First-principles data

Formula, System, Method, Remark, d_In-C [Å], Adsorbate–surface In–S bond length [Å], Vertical distance above the highest heavy atom of the adsorbate-free surface [Å]
zinc-blende ZnS(110) with a monolayer of H2S (one per top-layer Zn) that is one-third dissociated to SH and H, "In atom (in C2H6In; bonded to 2 C, and to 2 S of the surface) of the adsorbed product of the step S-H* + InMe3 → S-InMe2* + CH4, θ = 0.82 nm⁻²", r2SCAN+rVV10, "the surface is metastable, as it has a lower form; the product may have lower forms", 2.15, 2.62, 1.6